DFT results

Formula & Space group & Case & Functional & Remark & ΔE$_f$ [eV] \\
\hline
MgCdZn$_5$O$_7$ & R3m, no. 160 & neutral oxygen vacancy (V$_{O}$) (site 2 of 7), vs. pure elements, 42 atoms/cell & LDA & doubtful: it includes the strain energy of another functional's geometry & 4.65 \\